When lanthanum manganese iridium phosphide (LaMnIrP2) in F222 is calculated with DFT-HSE06, the calculated E_gap is 0.0 eV.